DFT results

low-density amorphous InGaZnO4 (5.24 g/cm³), O atom (bonded to 1 In, 2 Ga and 1 Zn; 3.06 Å from the defect) at an O vacancy holding one H (charge -1; as H on metal; the missing O was bonded to 1 Ga and 2 Zn; nearest metals Zn at 1.3 Å, Zn at 1.6 Å, Ga at 1.7 Å, In at 3.1 Å and Zn at 3.5 Å) by LAK on r²SCAN geometries (remark: such values missed their lab check; a learned potential made the glass; metals trap two of the electrons, and in HSE06 such forms are almost never as stable as charge +1) → NQCC C_Q for ¹⁷O 2.68 MHz